Relaxed structures from a DFT study of S substituting for Si at the coincidence interface of B20 CoSi(001) with bcc Ta(110)

They can include metastable forms and reference structures, such as a clean host or a free molecule. Learned potentials proposed many of the starting structures, and made any amorphous part.

A slab (Co72SSi71Ta60, net moment 0.9 μB), relaxed in r2SCAN with the first 39 atoms held:
204
Lattice="8.7644 0 0 -4.3822 13.1466 0 0 0 33.8" pbc="T T F"
Ta 6.814 1.23 13.277
Ta -1.591 9.248 13.339
Ta 3.39 11.872 13.288
Ta 4.036 1.223 13.378
Ta 3.067 3.836 13.383
Ta 2.211 6.533 13.435
Ta 4.35 9.303 13.417
Ta 0.177 3.867 13.487
Ta -0.606 6.578 13.462
Ta 0.454 11.748 13.495
Ta -2.513 11.923 13.483
Ta 1.081 1.313 13.595
Ta 1.364 9.167 13.582
Ta 6.048 3.891 13.677
Ta 5.11 6.6 13.748
Si 2.817 10.682 15.446
Co 3.883 13.135 15.395
Si 2.891 2.192 15.513
Si 7.485 2.252 15.464
Co -0.564 8.584 15.537
Si -1.36 10.786 15.483
Co -0.665 13.049 15.486
Co -0.596 4.449 15.643
Co 3.928 4.419 15.566
Co 3.657 8.494 15.574
Si -1.608 6.481 15.715
Si 2.978 6.429 15.796
Si -2.849 8.643 15.81
Si 1.626 13.064 15.751
Co 5.139 2.089 16.113
Si 1.641 4.307 16.11
Co 5.041 10.828 16.141
Si -2.804 13.02 16.169
Si 1.542 8.58 16.307
Co 0.722 10.879 16.324
Co 0.769 2.182 16.38
Si 5.997 4.259 16.387
Co 0.708 6.452 16.391
Co 5.092 6.525 16.558
Ta -0.846 2.618 6.53
Ta 2.088 2.629 6.534
Ta 5 2.623 6.531
Ta 1.207 5.245 6.548
Ta 0.322 7.849 6.541
Ta -2.589 7.856 6.546
Ta 3.244 7.857 6.549
Ta -3.473 10.479 6.513
Ta -0.552 10.477 6.516
Ta 2.381 10.5 6.518
Ta -4.353 13.118 6.504
Ta -1.419 13.131 6.511
Ta 1.497 13.141 6.501
Ta -1.716 5.246 6.554
Ta 4.13 5.24 6.558
Ta 1.063 1.302 8.744
Ta 6.898 1.306 8.749
Ta -2.45 11.814 8.743
Ta 0.468 11.802 8.739
Ta 3.978 1.3 8.765
Ta 0.182 3.928 8.794
Ta 3.11 3.935 8.812
Ta 6.023 3.94 8.811
Ta -0.698 6.549 8.825
Ta 5.152 6.55 8.82
Ta 2.227 6.555 8.811
Ta -1.571 9.176 8.78
Ta 1.354 9.173 8.77
Ta 4.276 9.165 8.78
Ta 3.396 11.804 8.752
Ta 1.461 13.112 11.041
Ta 0.066 0.011 11.067
Ta -0.854 2.618 11.086
Ta 2.064 2.586 11.112
Ta 5.007 2.639 11.148
Ta 1.203 5.245 11.127
Ta 3.253 7.87 11.148
Ta -3.451 10.501 11.089
Ta -0.535 10.509 11.072
Ta 2.36 10.469 11.108
Ta -1.434 13.108 11.076
Ta -1.719 5.216 11.205
Ta 4.151 5.276 11.194
Ta 6.152 7.824 11.152
Ta 0.334 7.882 11.151
Co 7.272 1.154 17.547
Co 2.926 1.188 17.606
Co -1.519 9.892 17.592
Co 2.903 9.935 17.633
Si 3.776 12.168 17.576
Si -0.594 3.414 17.743
Si 3.827 3.378 17.693
Si -0.619 7.779 17.745
Si -0.611 12.158 17.66
Co 2.901 5.481 17.781
Co -1.49 5.572 17.795
Si 3.767 7.794 17.815
Si 5.158 1.19 18.395
Si 5.132 9.977 18.428
Si 0.764 1.192 18.457
Si 0.743 9.972 18.483
Co -2.762 12.102 18.494
Co 1.662 12.098 18.532
Co 1.666 3.327 18.592
Co 6.014 3.327 18.582
Si 0.757 5.584 18.554
Si 5.145 5.582 18.624
Co 1.616 7.733 18.614
Co 6.026 7.737 18.665
Co -0.545 13.029 19.791
Co 3.817 13.031 19.773
Si 2.972 2.008 19.881
Si 7.339 2.009 19.866
Co 3.828 4.24 19.881
Co -0.546 4.255 19.885
Si 2.942 6.41 19.95
Co -0.569 8.676 19.865
Co 3.833 8.676 19.884
Si -1.446 10.801 19.856
Si 2.956 10.803 19.878
Si -1.42 6.423 19.97
Co 0.71 2.057 20.734
Co 5.103 2.065 20.746
Si 1.594 4.206 20.733
Si 5.98 4.202 20.742
Si 1.573 8.609 20.734
Co 0.703 10.847 20.738
Co 5.093 10.857 20.743
Si -2.794 12.98 20.662
Si 1.586 12.987 20.674
Co 0.717 6.462 20.809
Co 5.084 6.465 20.813
Si -2.807 8.621 20.753
Co 2.908 1.145 22.019
Co 7.29 1.15 22.022
Co -1.477 9.941 22.037
Co 2.897 9.93 22.035
Si -0.6 3.384 22.099
Si 3.787 3.386 22.098
Co -1.475 5.537 22.077
Co 2.901 5.536 22.08
Si -0.611 7.791 22.118
Si 3.767 7.786 22.123
Si -0.607 12.167 22.063
Si 3.773 12.168 22.065
Si 0.767 1.196 22.876
Si 5.153 1.202 22.884
Co 1.634 3.336 22.945
Si 0.764 5.588 22.942
Si 5.152 5.589 22.934
Si 0.755 9.978 22.898
Si 5.14 9.983 22.898
Co -2.751 12.12 22.936
Co 1.63 12.115 22.935
Co 6.022 3.349 22.974
Co 1.623 7.727 23
Co 6.017 7.74 22.989
Co 3.842 4.27 24.245
Co 3.833 8.669 24.249
Co -0.547 13.044 24.217
Co 3.838 13.041 24.218
Si 2.957 2.028 24.279
Si 7.329 2.022 24.29
Co -0.537 4.271 24.259
Si -1.43 6.41 24.343
Si 2.953 6.417 24.326
Co -0.55 8.665 24.261
Si -1.44 10.812 24.286
Si 2.942 10.811 24.294
Co 0.71 2.055 25.114
Co 5.083 2.059 25.119
Si 1.608 4.194 25.067
Si 5.972 4.222 25.141
Si -2.808 8.606 25.133
Si 1.578 8.613 25.12
Co 0.693 10.836 25.119
Co 5.076 10.839 25.123
Si -2.801 12.98 25.102
Si 1.573 12.974 25.096
Co 5.083 6.431 25.154
Co 0.704 6.411 25.269
Co 2.929 1.148 26.392
Co 7.303 1.104 26.389
Co 2.927 5.509 26.435
Co -1.461 9.948 26.398
Co 2.934 9.911 26.405
Co -1.41 5.514 26.475
Si -0.628 3.268 26.584
Si 3.84 7.79 26.637
Si -0.598 7.865 26.635
Si 3.821 3.353 26.654
Si 3.813 12.134 26.676
Si -0.57 12.157 26.669
Co 1.591 3.351 27.219
Co 1.639 7.745 27.249
Co -2.766 12.098 27.238
Co 1.616 12.087 27.236
Si 0.788 1.141 27.279
Si 5.163 1.131 27.284
Co 5.992 3.297 27.255
Si 5.189 5.518 27.329
Co 6.001 7.715 27.268
Si 0.793 9.943 27.294
Si 5.171 9.934 27.296
S 1.015 5.598 27.505

A slab (Co72SSi71Ta60, net moment 0.6 μB), relaxed in r2SCAN with the first 39 atoms held:
204
Lattice="8.7644 0 0 -4.3822 13.1466 0 0 0 33.8" pbc="T T F"
Ta 6.814 1.23 13.277
Ta -1.591 9.248 13.339
Ta 3.39 11.872 13.288
Ta 4.036 1.223 13.378
Ta 3.067 3.836 13.383
Ta 2.211 6.533 13.435
Ta 4.35 9.303 13.417
Ta 0.177 3.867 13.487
Ta -0.606 6.578 13.462
Ta 0.454 11.748 13.495
Ta -2.513 11.923 13.483
Ta 1.081 1.313 13.595
Ta 1.364 9.167 13.582
Ta 6.048 3.891 13.677
Ta 5.11 6.6 13.748
Si 2.817 10.682 15.446
Co 3.883 13.135 15.395
Si 2.891 2.192 15.513
Si 7.485 2.252 15.464
Co -0.564 8.584 15.537
Si -1.36 10.786 15.483
Co -0.665 13.049 15.486
Co -0.596 4.449 15.643
Co 3.928 4.419 15.566
Co 3.657 8.494 15.574
Si -1.608 6.481 15.715
Si 2.978 6.429 15.796
Si -2.849 8.643 15.81
Si 1.626 13.064 15.751
Co 5.139 2.089 16.113
Si 1.641 4.307 16.11
Co 5.041 10.828 16.141
Si -2.804 13.02 16.169
Si 1.542 8.58 16.307
Co 0.722 10.879 16.324
Co 0.769 2.182 16.38
Si 5.997 4.259 16.387
Co 0.708 6.452 16.391
Co 5.092 6.525 16.558
Ta -0.846 2.618 6.53
Ta 2.088 2.629 6.533
Ta 5 2.623 6.531
Ta 1.207 5.245 6.548
Ta 0.322 7.849 6.54
Ta -2.589 7.856 6.545
Ta 3.244 7.857 6.549
Ta -3.473 10.48 6.512
Ta -0.552 10.478 6.516
Ta 2.38 10.5 6.518
Ta -4.352 13.118 6.504
Ta -1.419 13.131 6.51
Ta 1.497 13.141 6.5
Ta -1.716 5.246 6.554
Ta 4.13 5.24 6.558
Ta 1.063 1.302 8.744
Ta 6.898 1.306 8.749
Ta -2.45 11.814 8.743
Ta 0.468 11.802 8.738
Ta 3.978 1.299 8.765
Ta 0.182 3.928 8.794
Ta 3.11 3.935 8.812
Ta 6.023 3.94 8.811
Ta -0.698 6.549 8.825
Ta 2.227 6.555 8.811
Ta 5.152 6.55 8.82
Ta -1.571 9.176 8.78
Ta 1.354 9.173 8.77
Ta 4.276 9.166 8.78
Ta 3.396 11.804 8.752
Ta 1.461 13.112 11.041
Ta 0.066 0.011 11.067
Ta -0.854 2.618 11.086
Ta 2.064 2.586 11.112
Ta 5.007 2.639 11.148
Ta 1.203 5.245 11.127
Ta 3.254 7.87 11.148
Ta -3.452 10.501 11.089
Ta -0.535 10.509 11.072
Ta 2.36 10.469 11.108
Ta -1.434 13.107 11.076
Ta -1.719 5.216 11.205
Ta 4.151 5.276 11.195
Ta 6.152 7.824 11.152
Ta 0.334 7.882 11.151
Co 7.272 1.153 17.548
Co 2.925 1.188 17.607
Co -1.519 9.894 17.591
Co 2.903 9.938 17.632
Si 3.777 12.169 17.578
Si -0.595 3.413 17.744
Si 3.826 3.376 17.693
Si -0.619 7.78 17.744
Si -0.61 12.159 17.661
Co 2.9 5.479 17.78
Co -1.491 5.571 17.794
Si 3.767 7.794 17.814
Si 5.158 1.19 18.397
Si 5.132 9.98 18.428
Si 0.764 1.193 18.46
Si 0.743 9.974 18.483
Co -2.761 12.104 18.497
Co 1.662 12.099 18.535
Co 1.665 3.324 18.594
Co 6.014 3.324 18.582
Si 0.757 5.583 18.553
Si 5.143 5.58 18.622
Co 1.616 7.735 18.611
Co 6.026 7.738 18.662
Co -0.544 13.03 19.794
Co 3.818 13.033 19.777
Si 2.971 2.007 19.887
Si 7.339 2.008 19.872
Co 3.826 4.237 19.881
Co -0.544 4.251 19.885
Si 2.941 6.41 19.946
Co -0.569 8.68 19.86
Co 3.835 8.68 19.879
Si -1.445 10.804 19.857
Si 2.958 10.806 19.88
Si -1.421 6.422 19.963
Co 0.712 2.058 20.744
Si 1.593 4.203 20.738
Si 5.976 4.196 20.741
Si -2.806 8.625 20.75
Si 1.574 8.614 20.73
Co 0.704 10.852 20.739
Co 5.095 10.862 20.746
Si -2.792 12.982 20.669
Si 1.588 12.988 20.68
Co 5.101 2.063 20.753
Co 0.715 6.462 20.799
Co 5.08 6.467 20.806
Co 2.906 1.146 22.029
Co 7.293 1.149 22.029
Co -1.478 9.945 22.037
Co 2.903 9.936 22.034
Si -0.599 3.382 22.105
Si 3.781 3.383 22.109
Co -1.483 5.533 22.061
Co 2.902 5.532 22.071
Si -0.61 7.793 22.109
Si 3.769 7.789 22.119
Si -0.606 12.168 22.071
Si 3.777 12.169 22.075
Si 0.77 1.203 22.893
Si 5.153 1.197 22.891
Si 0.763 5.593 22.924
Si 5.147 5.584 22.927
Si 0.761 9.983 22.899
Si 5.143 9.986 22.902
Co -2.747 12.121 22.947
Co 1.634 12.114 22.946
Co 1.635 3.348 22.976
Co 6.018 3.341 22.972
Co 1.631 7.748 22.97
Co 6.013 7.743 22.974
Co -0.545 4.271 24.249
Co -0.552 8.677 24.241
Co 3.836 8.668 24.248
Co -0.549 13.043 24.229
Co 3.842 13.04 24.233
Si 2.953 2.039 24.3
Si 7.337 2.027 24.304
Co 3.835 4.278 24.254
Si -1.441 6.408 24.306
Si 2.934 6.415 24.329
Si -1.439 10.811 24.302
Si 2.945 10.804 24.305
Co 5.089 2.045 25.121
Co 0.717 2.07 25.13
Si 5.971 4.214 25.13
Si 1.556 4.262 25.135
Co 5.082 6.429 25.136
Co 0.69 6.459 25.11
Si -2.8 8.597 25.126
Si 1.575 8.582 25.128
Co 0.696 10.821 25.134
Co 5.082 10.832 25.133
Si -2.799 12.984 25.115
Si 1.58 12.967 25.11
Co 7.318 1.111 26.405
Co 2.931 1.151 26.412
Co -1.416 5.513 26.436
Co -1.44 9.904 26.413
Co 2.926 9.882 26.411
Co 2.979 5.5 26.464
Si -0.589 3.296 26.621
Si 3.832 3.335 26.638
Si -0.572 7.774 26.619
Si 3.831 7.776 26.613
Si -0.568 12.144 26.672
Si 3.816 12.126 26.68
Co 6.009 3.291 27.246
Co -2.762 12.094 27.246
Co 1.62 12.06 27.241
Si 5.173 1.123 27.29
Si 0.796 1.165 27.291
Co 1.592 3.441 27.275
Si 5.209 5.506 27.311
Co 1.626 7.548 27.272
Co 6 7.699 27.256
Si 0.798 9.872 27.296
Si 5.181 9.918 27.299
S 1.614 5.477 28.159

A slab (Co72SSi71Ta60, net moment 3.7 μB), relaxed in r2SCAN with the first 39 atoms held:
204
Lattice="8.7644 0 0 -4.3822 13.1466 0 0 0 33.8" pbc="T T F"
Ta 6.814 1.23 13.277
Ta -1.591 9.248 13.339
Ta 3.39 11.872 13.288
Ta 4.036 1.223 13.378
Ta 3.067 3.836 13.383
Ta 2.211 6.533 13.435
Ta 4.35 9.303 13.417
Ta 0.177 3.867 13.487
Ta -0.606 6.578 13.462
Ta 0.454 11.748 13.495
Ta -2.513 11.923 13.483
Ta 1.081 1.313 13.595
Ta 1.364 9.167 13.582
Ta 6.048 3.891 13.677
Ta 5.11 6.6 13.748
Si 2.817 10.682 15.446
Co 3.883 13.135 15.395
Si 2.891 2.192 15.513
Si 7.485 2.252 15.464
Co -0.564 8.584 15.537
Si -1.36 10.786 15.483
Co -0.665 13.049 15.486
Co -0.596 4.449 15.643
Co 3.928 4.419 15.566
Co 3.657 8.494 15.574
Si -1.608 6.481 15.715
Si 2.978 6.429 15.796
Si -2.849 8.643 15.81
Si 1.626 13.064 15.751
Co 5.139 2.089 16.113
Si 1.641 4.307 16.11
Co 5.041 10.828 16.141
Si -2.804 13.02 16.169
Si 1.542 8.58 16.307
Co 0.722 10.879 16.324
Co 0.769 2.182 16.38
Si 5.997 4.259 16.387
Co 0.708 6.452 16.391
Co 5.092 6.525 16.558
Ta -0.846 2.618 6.53
Ta 2.088 2.63 6.533
Ta 5 2.623 6.531
Ta 1.207 5.245 6.548
Ta 0.322 7.85 6.54
Ta -2.589 7.856 6.546
Ta 3.245 7.858 6.549
Ta -3.473 10.48 6.513
Ta -0.553 10.478 6.516
Ta 2.38 10.5 6.518
Ta -4.352 13.118 6.504
Ta -1.419 13.131 6.51
Ta 1.496 13.141 6.5
Ta -1.716 5.246 6.555
Ta 4.129 5.241 6.558
Ta 1.063 1.302 8.744
Ta 6.898 1.306 8.749
Ta -2.45 11.814 8.743
Ta 0.468 11.802 8.738
Ta 3.978 1.3 8.764
Ta 0.182 3.928 8.794
Ta 3.11 3.935 8.812
Ta 6.023 3.94 8.811
Ta -0.698 6.55 8.826
Ta 2.227 6.556 8.811
Ta 5.152 6.55 8.82
Ta -1.571 9.176 8.781
Ta 1.354 9.173 8.77
Ta 4.276 9.166 8.78
Ta 3.396 11.804 8.751
Ta 1.461 13.112 11.041
Ta 0.066 0.011 11.067
Ta -0.854 2.618 11.086
Ta 2.064 2.587 11.112
Ta 5.007 2.639 11.148
Ta 1.202 5.245 11.127
Ta 3.253 7.87 11.148
Ta -3.452 10.501 11.089
Ta -0.535 10.51 11.072
Ta 2.361 10.469 11.108
Ta -1.434 13.108 11.076
Ta -1.72 5.216 11.206
Ta 4.151 5.276 11.195
Ta 6.152 7.824 11.152
Ta 0.334 7.883 11.151
Co 7.272 1.153 17.548
Co 2.926 1.187 17.607
Co -1.519 9.894 17.591
Co 2.904 9.937 17.632
Si 3.777 12.168 17.578
Si -0.594 3.414 17.743
Si 3.825 3.377 17.693
Si -0.62 7.779 17.744
Si -0.61 12.158 17.661
Co 2.901 5.481 17.781
Co -1.491 5.57 17.795
Si 3.768 7.795 17.815
Si 5.158 1.189 18.397
Si 5.133 9.977 18.428
Si 0.764 1.192 18.459
Si 0.743 9.973 18.483
Co -2.762 12.103 18.495
Co 1.662 12.098 18.535
Co 1.665 3.324 18.591
Co 6.014 3.325 18.582
Si 0.757 5.582 18.552
Si 5.144 5.583 18.624
Co 1.616 7.734 18.611
Co 6.028 7.737 18.661
Co -0.545 13.028 19.794
Co 3.82 13.03 19.778
Si 2.971 2.008 19.884
Si 7.339 2.007 19.868
Co 3.827 4.238 19.882
Co -0.548 4.253 19.885
Si 2.945 6.413 19.947
Co -0.567 8.678 19.863
Co 3.831 8.681 19.881
Si -1.443 10.802 19.855
Si 2.958 10.804 19.88
Si -1.422 6.421 19.967
Co 0.712 2.06 20.745
Co 5.101 2.062 20.748
Si 1.591 4.203 20.729
Si 5.976 4.201 20.739
Si -2.81 8.621 20.744
Si 1.574 8.613 20.731
Co 0.703 10.852 20.743
Si -2.791 12.979 20.668
Si 1.586 12.986 20.677
Co 0.724 6.459 20.804
Co 5.076 6.467 20.815
Co 5.098 10.86 20.752
Co 2.903 1.147 22.027
Co 7.286 1.146 22.022
Co -1.494 9.94 22.038
Co 2.897 9.931 22.04
Si -0.606 3.383 22.096
Si 3.785 3.384 22.1
Co -1.486 5.537 22.072
Co 2.889 5.525 22.079
Si -0.612 7.785 22.098
Si 3.77 7.795 22.13
Si -0.607 12.166 22.072
Si 3.773 12.164 22.075
Si 0.766 1.196 22.883
Si 5.15 1.2 22.888
Si 0.757 5.598 22.938
Si 5.157 5.597 22.94
Si 0.769 9.988 22.908
Si 5.133 9.981 22.913
Co -2.747 12.111 22.949
Co 1.644 3.346 22.984
Co 6.012 3.348 22.963
Co 1.63 7.742 22.988
Co 6.02 7.743 22.976
Co 1.635 12.114 22.953
Co -0.538 4.256 24.228
Co 3.832 4.289 24.241
Co -0.55 8.683 24.19
Co -0.544 13.042 24.226
Co 3.836 13.048 24.22
Si 2.954 2.027 24.298
Si 7.328 2.034 24.289
Si 2.939 6.433 24.343
Co 3.831 8.669 24.27
Si -1.438 10.807 24.324
Si 2.935 10.796 24.315
Si -1.42 6.454 24.373
Co 0.694 2.071 25.104
Co 5.079 2.067 25.114
Si 1.585 4.227 25.133
Si 5.967 4.211 25.114
Co 0.701 6.426 25.121
Si -2.775 8.617 25.114
Co 5.072 10.835 25.134
Si -2.805 12.979 25.11
Si 1.58 12.99 25.108
Co 5.083 6.466 25.157
Si 1.501 8.571 25.199
Co 0.689 10.837 25.157
Co 2.937 1.135 26.389
Co 7.33 1.137 26.388
Co -1.466 5.45 26.412
Co 2.957 5.533 26.445
Co 2.927 9.889 26.422
Co -1.468 9.915 26.451
Si -0.563 3.346 26.687
Si 3.814 3.364 26.678
Si 3.838 7.763 26.748
Si 3.82 12.148 26.67
Si -0.561 12.166 26.711
Co 1.631 3.296 27.234
Co 5.998 3.298 27.248
Si 0.755 5.473 27.236
Co 6.186 7.73 27.197
Co -2.768 12.098 27.247
Si 0.798 1.142 27.279
Si 5.173 1.157 27.277
Si 5.182 5.519 27.29
Co 1.553 7.648 27.307
Si 5.134 9.934 27.311
Co 1.644 12.145 27.255
Si 0.869 10.052 27.355
S -0.45 8.525 28.142
